cubic Ta [#229], oxygen interstitial at a 71° mixed dislocation with Burgers vector b = 1/2⟨111⟩, b = 1/2⟨111⟩, ξ ∥ ⟨111⟩, (110) glide plane, defect repeated periodically every 8.5 Å along the line by PBEsol → O nearest-neighbour distance at the dislocation core 2.12 Å, Löwdin charge on O at the dislocation core -0.50 e, distance r from the core center, most stable site 2.8 Å, Voronoi excess volume of its most favourable core site before segregation 2.8 %
cubic InP [#216], O_P at the perfect screw dislocation, Burgers vector 1/2⟨110⟩, line along ⟨110⟩, core structure: glide set, reconstructed with a double period, one defect per 16.7 Å of line by r²SCAN → distance between oxygen and its closest atom in the bulk, charge +1 2.35 Å, Lowdin charge of O, bulk defect in charge state +1 -0.72 e
cubic GaAs [#216], O_i at the As-terminated core of the Lomer dislocation, Burgers vector 1/2⟨110⟩, line along ⟨110⟩, glide plane (001), core structure: 5/7 ring, one defect per 16.0 Å of line by r²SCAN (remark: the crystal between the cell's cores is strongly sheared) → distance between oxygen and its closest atom in the bulk, charge 0 1.75 Å, Lowdin charge of O, bulk defect in charge state 0 -0.73 e, relaxation volume in the bulk, charge state 0 13.2 Å^3